Calculated properties

crystal; case; functional; remark; segregation energy relative to an interstitial site in bulk CoSi2 (negative = favourable) [eV]
H interstitial at the coincidence-site interface between Si-terminated CoSi2(111) and Ta-terminated WC-type TaN(0001); energetically preferred interstitial site, solute coverage of one atom per 0.86 nm², surface unit cells matched 7:12, relative rotation 10.9°, -2.2% and -2.2% strain on TaN; r2SCAN meta-GGA; "not checked against measurements; an idealized interface, with no sites tried inside the TaN"; -1.26